Computed values

C on O's site in MgO (Fm-3m) (charge +2, spin 1, about C2v symmetry, nucleus: Mg with 5 O at 2.01 to 2.14 Å and 1 C at 2.29 Å, 2.29 Å from the atom with the most spin, mean of 2 alike) was studied in DD-PBE0 on HSE06 geometries (remark: this charge is never the stable one), where its ²⁵Mg nuclear quadrupole coupling constant equals 1.20 MHz and its integrated spin magnetization in the atom's Voronoi volume equals 0.052 electrons.